| crystal | symmetry | case | expt. | method | remark | highest Γ-point phonon frequency [cm^-1] |
|---|---|---|---|---|---|---|
| tetragonal Ru₂Ge₃ | - | at a pressure of 6 GPa | - | HSE06 hybrid DFT | without LO-TO splitting | 355 |
| lithium hafnate | Cmmm, orthorhombic | - | - | HSE06 hybrid DFT | without LO-TO splitting | 659 |
| TiMnCoSn | F-43m, cubic | (001)-plane biaxial strain: +3% | - | HSE06 hybrid DFT | without LO-TO splitting | 288 |
| BaNi2P2 | I4/mmm | at 1.5 GPa | - | DFT (PBEsol) | without LO-TO splitting | 348 |
| PdPb₂ | I4/mcm, tetragonal | at the lattice parameters of PdIn₂ | - | r2SCAN meta-GGA | without LO-TO splitting | 193 |
| xenon | P6₃/mmc, hexagonal | at a pressure of 3 GPa | - | rVV10 | without LO-TO splitting | 95 |
| hydrogen | P6₃/mmc, hexagonal | - | - | DFT-LDA | without LO-TO splitting | 4144 |
| B₂AsN | P-4m2, tetragonal | biaxially strained by +1.5% in the (001) plane, cell otherwise fixed | - | DFT (PBEsol) | without LO-TO splitting | 819 |
| Be3ZnSe4 | Amm2 | - | - | DFT (PBEsol) | without LO-TO splitting | 559 |
| Hg₂ZnSeTe₂ | Imm2, orthorhombic | at a pressure of 3 GPa | - | DFT (PBEsol) | without LO-TO splitting | 201 |
| Ga₂Se₅ | I4/m, tetragonal | - | - | DFT (PBEsol) | without LO-TO splitting | 289 |
| CdGe2O5 | C2/c | - | - | SevenNet-0 (machine-learned potential) | without LO-TO splitting | 804 |
| LaAg₂GeSi | I4mm, tetragonal | (001)-plane biaxial strain: -1.2% | - | HSE06 hybrid DFT | without LO-TO splitting | 358 |
| Ca2RhLiN | P4/mmm | - | - | PET-OMat-S (machine-learned potential) | without LO-TO splitting | 681 |
| Sn₂Ge₇Si₃ | P3m1, trigonal | strained +4.5% in shear between [1-100] and [11-20] | - | DFT (PBEsol) | without LO-TO splitting | 439 |
| Cr5Al4Si | P4/mmm | - | - | SevenNet-0 (machine-learned potential) | without LO-TO splitting | 377 |
| rhombohedral perovskite LaCuO₃ | - | [11-20] axis strained uniaxially by -1.2% | - | MACE-MPA-0 (machine-learned potential) | without LO-TO splitting | 505 |
| SrScAs | P4/nmm, tetragonal | - | - | HSE06 hybrid DFT | without LO-TO splitting | 289 |
| HfNiSi₂ | Pmn2₁, orthorhombic | - | - | HSE06 hybrid DFT | without LO-TO splitting | 417 |
| BaPt₄Cd | F-43m, cubic | - | - | DFT-LDA | without LO-TO splitting | 217 |
| Y2Ir2Ag | Immm | - | - | PET-OMat-S (machine-learned potential) | without LO-TO splitting | 190 |
| RbHI₂ | I4/mcm, tetragonal | - | - | SevenNet-0 (machine-learned potential) | without LO-TO splitting | 691 |
| Cs₃RbNa₂Sb₂ | P3m1, trigonal | - | - | HSE06 hybrid DFT | without LO-TO splitting | 131 |
| LiCdCl3 | Pm-3m | - | - | DFT-LDA | without LO-TO splitting | 293 |
| clausthalite (lead(II) selenide) | - | [111] axis strained uniaxially by -1.2% | unstrained PbSe (Fm-3m): zone-centre TO phonon = 44 cm⁻¹ (300 K) | N12 | without LO-TO splitting | 27 |
| lautite (CuAsS) | Pnma | - | - | DFT (PBEsol) | without LO-TO splitting | 364 |
| CsAgPo | P4/nmm, tetragonal | biaxially strained by +3% in the (001) plane, cell otherwise fixed | - | PBEsol+D3(BJ)-ATM+SOC | without LO-TO splitting | 93 |
| BeHg₂Te₃ | P3m1, trigonal | - | - | DFT (PBEsol) | without LO-TO splitting | 457 |
| GaInAsSb | P3m1, trigonal | - | - | PET-MAD-S 1.6 (machine-learned potential) | without LO-TO splitting | 261 |
| LaCuPdAu | Pmmm, orthorhombic | - | - | DFT (PBEsol) | without LO-TO splitting | 148 |
| GdCuO₂ | P6₃/mmc, hexagonal | - | - | HSE06 hybrid DFT | without LO-TO splitting | 722 |
| MgCu2Zn4 | I4/mmm | - | - | DFT (PBEsol) | without LO-TO splitting | 273 |